DFT results

Calculations on the (310) facet of orthorhombic Ag2HgI2S in Cmc21 with r²SCAN+rVV10 yield an ionization potential of 6.15 eV. Calculations on Hf2ZrN4 in Cmcm with r²SCAN yield a clamped-ion permittivity ε_∞ computed with the r2SCAN functional of 10.78. With r²SCAN, we obtain for the (01-12) surface of Rb3NaRu2O8 in P-3m1 a surface energy of 0.31 J m⁻². Calculations on 2H-LiNbS2 with the Bethe-Salpeter equation (on r²SCAN's bands) yield a Bethe-Salpeter binding energy E_b of the first singlet exciton of 0.119 eV, a singlet–triplet exchange splitting of the lowest exciton of 31.4 meV, an oscillator strength of the first bright exciton along its strongest polarization direction of 0.4 per nm³, a total oscillator strength of the lowest bright exciton of 0.28 per nm³, an energy spacing from the lowest singlet exciton (S_1) to the first nondark one of 23 meV and a first bright exciton energy above S_1 of 23 meV. With r²SCAN+rVV10, we obtain for Cs2Cu2ZrSe4 in C222 a compression modulus of 32 GPa. Calculations on rhombohedral BiCuP2S6 in R-3 with r²SCAN+rVV10 yield an average volume per atom of 22.2 A^3/atom. Calculations on monoclinic BeF6LuRb in P21/m with HSE06, of the electrons alone, at long wavelengths yield a double refraction of 0.016 and an optical refractive index of 1.449. With r²SCAN+rVV10, we obtain for the (001) surface of LaInO in P4/nmm a surface energy of 1.06 J m⁻².